Simulation summary

| Formula | Case | Functional | Remark | Result |
|---|---|---|---|---|
| α-cristobalite SiO2(101) with 4.9 single silanols per nm² | band of the bend of OH bonded to Zn (one mode per cell) at the reacting site before the step Zn-O-H* + HfCl4 → Zn-O-HfCl3* + HCl (earlier: ZnMe2 binds at O-H and loses Me as CH4, then H2O replaces the grafted group's Me with OH, releasing CH4), 1.6 nm² cell | GGA-PBEsol | such values missed their lab check in r2SCAN+rVV10 | vibrational frequency in the harmonic approximation 784 cm^-1 |
| otherwise H-saturated Si(110) surface | band of the antisymmetric Ge-H stretch of GeH3 bonded to Si (2 modes per cell) at the reacting site after the step Ge2H6(g) → GeH3* + GeH3* (at two top atoms that face each other across a trough (bare Si and bare Si)), supercell cross-section 1.3 nm² | GGA-PBEsol | the product may have lower forms | intensity-weighted band centre (harmonic) 2094 cm^-1 |